Simulation summary

Q: What does rev-vdW-DF2 give for the reaction Ru(acac)2(CO)2* → Ru(acac)2(CO)* + CO* on Ru(0001) precovered with 3.8 NH per nm² (1.59 nm² cell, acac: acetylacetonate) (remark: this method missed its lab check on clean surfaces' barriers; any barrier to entering the layer is left out)?
A: The energy of the transition state relative to the gas-phase reactant is -2.17 eV.

Q: What does rev-vdW-DF2 give for the dissociation of adsorbed CH3CH2I into adsorbed CH3CHI and H on CH2CHCH2-precovered Mo(110) (2.7 CH2CHCH2 per nm²) (slab area 1.12 × 10⁻¹⁴ cm² per cell) (remark: this method missed its lab check on clean surfaces' barriers; the barrier may be too high, as the path starts above the reactants' lowest state; any barrier to entering the layer is left out; a reactant or product has no intact minimum; further bonds break past the saddle)?
A: The energy of the transition state relative to the gas-phase reactant is -0.24 eV.